{"compound": "monoclinic MgHAsO₄", "space_group": "Pm, No. 6", "method": "r2SCAN meta-GGA", "formation energy [eV per atom]": -1.74}
{"compound": "tetragonal LiCuO", "space_group": "I4/mmm, No. 139", "method": "r2SCAN meta-GGA", "electronic permittivity by r2SCAN": 5.47}
{"compound": "monoclinic lithium tetrahydridogallate", "space_group": "Cc, No. 9", "method": "r2SCAN meta-GGA", "density [g/cm³]": 1.56, "energy above competing phases [meV/atom]": 25, "cohesive energy [eV/atom]": 2.43}
{"compound": "Na2Te", "space_group": "Fm-3m", "method": "PBEsol's harmonic phonons, and in part a learned potential's expansion of a structure that it relaxed and DFT didn't", "zero-point shift of the gap [meV]": -135, "shift of the gap at 300 K from the static crystal's [meV]": -332, "change of the gap with temperature near 300 K [meV/K]": -0.878}
{"compound": "tetragonal SrThF₆", "space_group": "I4₁/a, No. 88", "method": "r2SCAN+rVV10", "volume [Å³ per atom]": 15.8}
{"compound": "LaRh3B2", "space_group": "P6/mmm", "method": "r2SCAN meta-GGA", "mismatch between the filled Rh d states and copper's [eV]": 0.74}
{"compound": "tetragonal NdRe₂Si₂", "space_group": "I4/mmm, No. 139", "method": "r2SCAN meta-GGA", "density [g/cm³]": 10.75, "energy above competing phases [meV/atom]": 106, "states at Fermi level [per eV per atom]": 0.67}
{"compound": "rhombohedral ordered Mg₀.₅Hg₀.₅O", "space_group": "R3̄m, No. 166", "method": "r2SCAN meta-GGA", "density [g/cm³]": 8.00, "energy above competing phases [meV/atom]": -2, "cohesive energy [eV/atom]": 3.65}
{"compound": "TaBS4", "space_group": "I41/amd", "method": "r2SCAN meta-GGA", "formation energy [eV per atom]": -0.69}
{"compound": "monoclinic SiH₂Se", "space_group": "Cm, No. 8", "method": "r2SCAN+D4", "formation energy [eV per atom]": -0.19}
{"compound": "Hg2FeWO6", "space_group": "C2/m", "method": "r2SCAN+U", "largest atomic moment [μB]": 3.61, "magnetisation [T]": 0.00, "lead of parallel spins over the best other order [meV per magnetic atom]": -5}
{"compound": "hexagonal sodium silanide", "space_group": "P6₃mc, No. 186", "method": "r2SCAN meta-GGA", "magnetic moment [μB per atom]": 0.00}
{"compound": "MnO(OH)2", "space_group": "P1", "method": "r2SCAN+U", "density [g/cm³]": 3.47, "energy above competing phases [meV/atom]": 30, "experiment": "MnO(OH)2 (amorphous): density = 2.58 g/cm³"}
{"compound": "triclinic La₄NiMn₃O₁₂", "space_group": "P1̄, No. 2", "method": "r2SCAN+rVV10", "largest atomic moment [μB]": 3.35, "magnetisation [T]": 0.65, "size of the spin polarisation at Fermi level [%]": 100, "lead of parallel spins over the best other order [meV per magnetic atom]": 17}
{"compound": "monoclinic CuMnCl₄", "space_group": "P2₁/c, No. 14", "method": "r2SCAN+rVV10", "energy above competing phases [meV/atom]": 20}
{"compound": "tetragonal CdPdCl₄", "space_group": "P4̄2c, No. 112", "method": "HSE06 hybrid DFT", "calculated least direct gap [eV]": 2.55}
{"compound": "Mg2HfTiO6", "space_group": "R3", "method": "r2SCANh", "formation energy [eV per atom]": -3.34}
{"compound": "orthorhombic Sr₃Ga₂Sn₂", "space_group": "Immm, No. 71", "method": "r2SCAN meta-GGA", "density [g/cm³]": 4.90, "energy above competing phases [meV/atom]": -4, "cohesive energy [eV/atom]": 3.23, "states at Fermi level [per eV per atom]": 0.27}
{"compound": "rhombohedral Pa₂Ti", "space_group": "R3̄m, No. 166", "method": "optB86b-vdW", "density [g/cm³]": 12.84, "states at Fermi level [per eV per atom]": 2.06}
{"compound": "tetragonal YGeTe", "space_group": "P4/nmm, No. 129", "method": "r2SCAN meta-GGA", "density [g/cm³]": 6.27, "cohesive energy [eV/atom]": 4.44, "states at Fermi level [per eV per atom]": 0.47}
{"compound": "Li2ZnB2O5", "space_group": "P21", "method": "r2SCAN meta-GGA", "magnetic moment [μB per atom]": 0.00}
{"compound": "orthorhombic barium bromate", "space_group": "Fdd2, No. 43", "method": "r2SCAN meta-GGA", "formation energy [eV per atom]": -0.74, "experiment": "Ba(BrO3)2 (phase not stated): formation enthalpy = -752.66 kJ/mol (298 K)"}
{"compound": "tetragonal CsTaN₂", "space_group": "I4̄2d, No. 122", "method": "GGA-PBE", "volume [Å³ per atom]": 21.8}
{"compound": "tetragonal beryllium arsenide", "space_group": "P4₂/nmc, No. 137", "method": "diffusion Monte Carlo on cohesion (with LDA's fixed nodes)", "cohesive energy by diffusion Monte Carlo [eV per atom]": 3.30}